## Ca4Ru2CoIrSn8 (#8)
r2SCAN results
average bond length from Ir to its 9 closest atoms: 2.889 Å
average bond length from Co to its 9 closest atoms: 2.832 Å

## Ca2IrRhZn4 (Amm2)
r2SCAN results
average bond length from Ir to its 9 closest atoms: 2.701 Å